DFT results

## Sc3SeS2(100) slab (space group Immm), 5.5 Å thick
r2SCAN results
work function: 2.82 eV

## Hf4GaSnN2(11-20) slab (space group P-6m2), 6.4 Å thick
HSE06 results
work function: 3.65 eV

## Au2In(101) slab (space group I4/mcm), 11.4 Å thick
HSE12s results
work function: 4.57 eV

## NbIr2Cu, (100) film, t_film ≈ 8 Å, surface ∥ parent {110}_tet, Ag replacing the outermost Cu
r2SCAN results
work function: 4.63 eV

## Zr2ZnIn, (100) film, thickness ≈ 11 Å, indexed as {110} in the underlying tetragonal cell
vdW-DF-cx results
work function: 3.49 eV

## Ti4VIr3(100) slab (space group I4/mmm), 6.5 Å thick
r2SCAN results
work function: 4.43 eV

## D024 TiNi3(0001) slab, 6.2 Å thick
LDA results
remark: doubtful
work function: 5.13 eV

## U2RhC2(001) slab (space group I4/mmm), 12.3 Å thick
PBEsol+SOC results
work function: 3.21 eV

## MgTiCuIn(110) slab (space group P4mm), 4.3 Å thick
BEEF-vdW results
work function: 4.01 eV

## Ca3PdZn8(100) slab (space group C2/m), 8.7 Å thick
optB88-vdW results
work function: 2.56 eV

## CaMg6Zn6 (space group P6/mmm), (10-11) surface, 4.2 Å film
r2SCAN results
work function: 3.65 eV

## TaWCr2(110) slab (space group Fm-3m), 8.6 Å thick
HSE06 results
work function: 4.88 eV

## FeNb2S6, Se-for-S substitution (SeS) (site 1 of 3) in a sheet, substituted fraction x = 1/18
vdW-DF-C09 results
work function: 5.76 eV

## Sc3CoGa3Sn2(10-10) slab (space group P-62m), 18.0 Å thick
r2SCAN-L results
work function: 3.86 eV

## HfNbSn2S8, neutral Sn vacancy (VSn) (site 2 of 2) in a sheet, cell size N_atoms = 36
r2SCAN+D3(BJ)-ATM results
remark: doubtful
work function: 6.53 eV

## Ir4Rh(10-11) slab (space group R-3m), 7.0 Å thick
mBEEF results
work function: 5.37 eV